compound & space group & case & theory & remark & result \\
\hline
monoclinic SnSi$_{4}$O$_{9}$ & C2, no. 5 & at 3 GPa & PET-OMAD-S (machine-learned potential) & - & atomic volume 10.9 Å³ per atom \\
orthorhombic BaPdS$_{2}$ (barium palladium sulfide) & Cmcm, no. 63 & - & SevenNet-0 (machine-learned potential) & - & atomic volume 26.0 Å³ per atom \\
zinc-blende MnN & F-43m & - & DFT (PBEsol) & - & DOS near E$_{F}$ (about ±0.2 eV) 0.578 states/eV per atom; ⟨v$_{F}$⟩ 1.407 10⁵ m/s; Hill shear modulus 21.63 GPa; Young's modulus E in the Hill approximation 63.35 GPa; C$_{11}$ 359.1 GPa; C$_{12}$ 266.5 GPa \\
cubic VCd$_{3}$ intermetallic & Pm-3m, no. 221 & - & hybrid DFT (HSE06) & - & DOS near E$_{F}$ (about ±0.2 eV) 0.378 states/eV per atom; spin polarization ratio near the Fermi energy 3.21 %; maximum site-projected spin moment 2.902 Bohr magnetons \\
Nb5Ta & P-62m & - & LAK & doubtful: it includes the strain energy of another functional's geometry & formation energy 0.34 eV per atom \\
rhombohedral CsAlS$_{2}$ (cesium aluminum sulfide) & R-3m, no. 166 & - & DFT (r2SCAN) & - & hole effective mass m$_{h}$* harmonically averaged over directions 0.725 m_0 \\
cubic Zr$_{6}$Ga$_{2}$SO & Fm-3m, no. 225 & - & DFT (r2SCAN) & - & density ρ 6.317 g/cm^3; average nearest-neighbor distance ⟨d$_{NN}$⟩ 2.429 Å; a-axis length 9.176 Å; mean bond length between the Ga site and its 12 nearest neighbours 3.246 Å \\
GaP & R-3m & +1.5% shear strain between [11-20] and [1-100] & SevenNet-l3i5 (machine-learned potential) & - & E(ε) − E(0) 0.432 meV atom⁻¹; stress in shear 0.440 GPa \\
orthorhombic NiPt$_{3}$Te$_{4}$ (nickel platinum telluride) & Fmmm, no. 69 & +3% biaxial strain in the (001) plane, other dimensions held & hybrid DFT (HSE06) & - & calculated bandgap 0.00 eV \\
tetragonal ScSb$_{2}$ (scandium antimonide) & P4/nmm, no. 129 & - & DFT (r2SCAN) & - & formation energy -0.59 eV per atom \\
monoclinic YAlN$_{2}$ (yttrium aluminum nitride) & C2/m, no. 12 & - & DFT (r2SCAN) & - & density ρ 4.994 g/cm^3; average nearest-neighbor distance ⟨d$_{NN}$⟩ 2.053 Å; a-axis length 5.513 Å; unit-cell parameter b 10.09 Å; cell parameter along the c axis 5.326 Å; angle β between the conventional lattice vectors a and c 104.4 ° \\
LaOs2Hg2C & P4/mmm & - & BLYP & - & DOS near E$_{F}$ (about ±0.2 eV) 0.667 states/eV per atom \\
VRe & Pm-3m & - & DFT (PBEsol) & - & atomic volume 13.6 Å³ per atom \\
Sc4P3S & Cmmm & -0.8% biaxial strain in the (100) plane & r2SCAN+D3(BJ)-ATM & - & DOS near E$_{F}$ (about ±0.2 eV) 0.204 states/eV per atom; E(ε) − E(0) 1.691 meV atom⁻¹; avg. in-plane stress (+ = tension) -1.879 GPa \\
trigonal CaTiN$_{2}$ (calcium titanium nitride) & P3m1, no. 156 & - & DFT (r2SCAN) & - & density ρ 3.795 g/cm^3; average nearest-neighbor distance ⟨d$_{NN}$⟩ 2.141 Å; a-axis length 3.171 Å; cell parameter along the c axis 5.825 Å; mean bond length between the Ca site and its 4 nearest neighbours 2.282 Å \\
trigonal Ba$_{3}$SrFe$_{2}$Se$_{9}$ (barium strontium iron selenide) & P3m1, no. 156 & - & DFT (r2SCAN) & not the ground state & B$_{0}$ 38 GPa \\
monoclinic Al$_{2}$In$_{3}$AsSb$_{4}$ & C2, no. 5 & - & hybrid DFT (HSE06) & - & calculated E$_{g}$ (direct) 0.951 eV; median photon energy hν for optical transitions 3.752 eV \\
Y2Ni2Sn & Immm & on the lattice of Y2Ni2Al & DFT (PBEsol) & - & DOS near E$_{F}$ (about ±0.2 eV) 0.770 states/eV per atom \\
hexagonal BaZn$_{2}$Si (barium zinc silicide) & P6$_{3}$/mmc, no. 194 & on the lattice of BaLi2Si & hybrid DFT (HSE06) & - & DOS near E$_{F}$ (about ±0.2 eV) 0.296 states/eV per atom \\
monoclinic RhZn$_{2}$Ga intermetallic & P2$_{1}$/m, no. 11 & -1% biaxial strain in the (001) plane & PBEsol+DMFT & - & max. long-lived d moment (PM state) 0.047 Bohr magnetons; largest unscreened (instantaneous) d-shell local moment 1.089 Bohr magnetons; QP mass enhancement 1.056 \\
tetragonal Zn$_{2}$STe & I-42d, no. 122 & - & GW (G₀W₀@r2SCAN) & - & calculated E$_{g}$ (direct) 2.831 eV \\
tetragonal WMo$_{2}$Ni intermetallic & P4/mmm, no. 123 & - & DFT (r2SCAN) & - & atomic volume 14.4 Å³ per atom \\
tetragonal diantimony tritelluride (Sb$_{2}$Te$_{3}$) & I4$_{1}$md, no. 109 & on the lattice of In2Te3 & M06-SX & - & calculated E$_{g}$ (direct) 0.771 eV \\
tetragonal Hf$_{2}$PdSb$_{3}$ (hafnium palladium antimonide) & P-4m2, no. 115 & - & DFT (r2SCAN) & - & formation energy -0.53 eV per atom \\
In3AlGaP2As3 & Pm & - & hybrid DFT (HSE06) & - & a-axis length 7.157 Å; unit-cell parameter b 4.133 Å; cell parameter along the c axis 17.11 Å; density ρ 4.822 g/cm^3; average nearest-neighbor distance ⟨d$_{NN}$⟩ 2.498 Å; angle β between the conventional lattice vectors a and c 98.01 ° \\
monoclinic Ag$_{2}$RuO$_{2}$F$_{4}$ & C2/m, no. 12 & -2% biaxial strain in the (010) plane & DFT (r2SCAN) & - & calculated bandgap 0.92 eV \\
trigonal Re$_{2}$Nb$_{2}$Se$_{5}$Te$_{3}$ & P3m1, no. 156 & - & rev-vdW-DF2 & - & density ρ 8.076 g/cm^3; average nearest-neighbor distance ⟨d$_{NN}$⟩ 2.628 Å; a-axis length 3.500 Å; cell parameter along the c axis 25.90 Å; mean bond length between the Nb site and its 6 nearest neighbours 2.654 Å \\
TiPt2S3Se3 & P3m1 & - & DFT (r2SCAN) & - & DOS near E$_{F}$ (about ±0.2 eV) 0.098 states/eV per atom \\
monoclinic TiCaGeO$_{5}$ & C2/c, no. 15 & - & AM05+U & - & calculated bandgap 3.18 eV \\
monoclinic Al$_{4}$GaInN$_{2}$As$_{4}$ & C2/m, no. 12 & - & DFT (r2SCAN) & - & density ρ 5.568 g/cm^3; average nearest-neighbor distance ⟨d$_{NN}$⟩ 2.329 Å; a-axis length 5.932 Å; unit-cell parameter b 11.96 Å; cell parameter along the c axis 5.942 Å; angle β between the conventional lattice vectors a and c 118.6 ° \\
orthorhombic Al$_{3}$PAs$_{2}$ & Immm, no. 71 & - & rVV10 & - & DOS near E$_{F}$ (about ±0.2 eV) 0.407 states/eV per atom \\
FrCrF6 & R-3m & spins ferromagnetic & DFT (PBEsol) & - & magnetic moment 0.12 Bohr magnetons per atom \\